Calculated properties

trigonal Hf4Al2CN [P-3m1, No. 164] by GGA-PBEsol => bulk modulus B 154 GPa
rhombohedral B4PAsSb2 [R3m, No. 160] by PET-OMat-S+D3(BJ) (machine-learned potential) => bulk modulus B 121 GPa
orthorhombic TiVMo2N2 [Imm2, No. 44] by PET-OMAD-S (machine-learned potential) => bulk modulus B 237 GPa
Ba2Bi2O2TeS2 [C2/m] by HSE12s => bulk modulus B 29 GPa
orthorhombic Ti2NbRhAl4 [Pmmm, No. 47] by SevenNet-0 (machine-learned potential) => bulk modulus B 151 GPa
tetragonal LaGd2In3 [P4/mmm, No. 123] by GGA-PBEsol => bulk modulus B 56 GPa
triclinic ordered CsVTe0.5S0.5Se2 [P1, No. 1] by GGA-PBEsol => bulk modulus B 15 GPa
TaW4 [I4/mmm] by PET-OMAD-S (machine-learned potential) => bulk modulus B 267 GPa
tetragonal Ba2Al4Si3As [P-4m2, No. 115] by PET-MAD-S 1.6 (machine-learned potential) => bulk modulus B 60 GPa
trigonal CdHfN2 [P3m1, No. 156] by SevenNet-0 (machine-learned potential) => bulk modulus B 146 GPa
cubic Li3Cu [Fm-3m, No. 225] by MACE-MPA-0 (machine-learned potential) => bulk modulus B 23 GPa
trigonal Sc3HfSn2C2 [P3m1, No. 156] by GGA-PBEsol => bulk modulus B 111 GPa
VPd2Cu [P4/mmm] by PET-OMAD-S (machine-learned potential) => bulk modulus B 189 GPa
tetragonal MoAu2Cu [P4/mmm, No. 123] by GGA-PBEsol => bulk modulus B 203 GPa
PdPtIn2 [Fm-3m] by GGA-PBEsol => bulk modulus B 150 GPa
trigonal RbSrRhF6 [P312, No. 149] by PET-MAD-S 1.6 (machine-learned potential) => bulk modulus B 52 GPa
orthorhombic HfPt5 [Cmmm, No. 65] by HSE06 hybrid DFT => bulk modulus B 248 GPa
TaNbSn [I4mm] by GGA-PBEsol => bulk modulus B 172 GPa
hexagonal BaNi3Cu2 [P6/mmm, No. 191] by HSE06 hybrid DFT => bulk modulus B 94 GPa
cubic IrPdSi [F-43m, No. 216] by GGA-PBEsol => bulk modulus B 233 GPa
hexagonal TaHf2AlB8 [P6/mmm, No. 191] by GGA-PBEsol => bulk modulus B 246 GPa
orthorhombic Rh3AsP [I212121, No. 24] by HSE06 hybrid DFT => bulk modulus B 223 GPa
cubic HfAuIn [F-43m, No. 216] by PET-MAD-S 1.6 (machine-learned potential) => bulk modulus B 118 GPa
tetragonal VIrGa [I4mm, No. 107] by MACE-MPA-0 (machine-learned potential) => bulk modulus B 181 GPa
trigonal NbV2Au9 [P-3m1, No. 164] by GGA-PBEsol => bulk modulus B 164 GPa
tetragonal La2CuZnAl6 [P4mm, No. 99] by PET-OMat-S (machine-learned potential) => bulk modulus B 76 GPa
orthorhombic Mn2SnTe4 [Cmmm, No. 65] by PET-OMat-S (machine-learned potential) (remark: not the ground state) => bulk modulus B 38 GPa
NaAgCdGeSe4 [I-4] by GGA-PBEsol => bulk modulus B 40 GPa
monoclinic AgBSe2 [C2/c, No. 15] by GGA-PBEsol => bulk modulus B 24 GPa
Eu4SSe2Te [Cmmm] by GGA-PBEsol => bulk modulus B 49 GPa
rhombohedral BaInPdCd [R3m, No. 160] by HSEsol => bulk modulus B 45 GPa
rhombohedral ordered CoPSe0.25S0.75 [R3, No. 146] by GGA-PBEsol => bulk modulus B 172 GPa